## WGeSi (I4mm), (110) surface, 6.9 Å film
PBEsol results
mean nearest-neighbour distance: 2.542 Å
z_max − z_min of the slab's atomic positions: 5.012 Å
min. internuclear distance: 2.485 Å

## β-LiAl (Fd-3m), (110) surface, 6.7 Å film
PBE results
mean nearest-neighbour distance: 2.719 Å
z_max − z_min of the slab's atomic positions: 4.837 Å
min. internuclear distance: 2.677 Å

## NiAl (#198), (001) surface plane, 4.6 Å film
PBE results
mean nearest-neighbour distance: 2.375 Å
z_max − z_min of the slab's atomic positions: 3.012 Å
min. internuclear distance: 2.351 Å

## WMoN2 (#156), (11-20) surface plane, 7.4 Å film
PBE results
mean nearest-neighbour distance: 1.993 Å
z_max − z_min of the slab's atomic positions: 6.254 Å
min. internuclear distance: 1.939 Å